Calculated properties

## KB2PO6 in Cc, gap: HSE06, wavelength: 250, thickness: 500
r2SCAN+rVV10 with independent particles and HSE06's gap results
spread in the absorption edge across light polarizations: 0.45 eV
absorption coefficient at 250 nm: 0.00 per μm
maximum theoretical power conversion efficiency (PCE) of a solar absorber layer 500 nm thick: 0.0 %
high-frequency dielectric constant ε_∞ in the independent-particle approximation: 2.24
Abbe number: 88.9

## MgIn2Se4 in P21/m, gap: HSE06, wavelength: 1550, thickness: 500
r2SCAN with independent particles and HSE06's gap results
spread in the absorption edge across light polarizations: 0.22 eV
absorption coefficient at 1550 nm: 0.00 per μm
maximum theoretical power conversion efficiency (PCE) of a solar absorber layer 500 nm thick: 21.4 %
high-frequency dielectric constant ε_∞ in the independent-particle approximation: 6.31

## InLiSi2As4 in I-4, #82, gap: HSE06, wavelength: 589, thickness: 500
r2SCAN+rVV10 with independent particles and HSE06's gap results
spread in the absorption edge across light polarizations: 0.02 eV
absorption coefficient at 589 nm: 3.88 per μm
maximum theoretical power conversion efficiency (PCE) of a solar absorber layer 500 nm thick: 25.3 %
high-frequency dielectric constant ε_∞ in the independent-particle approximation: 10.09

## B2S3 in P63/mcm, gap: HSE06, wavelength: 589, thickness: 500
r2SCAN with independent particles and HSE06's gap results
spread in the absorption edge across light polarizations: 0.96 eV
absorption coefficient at 589 nm: 0.05 per μm
maximum theoretical power conversion efficiency (PCE) of a solar absorber layer 500 nm thick: 15.0 %
high-frequency dielectric constant ε_∞ in the independent-particle approximation: 5.34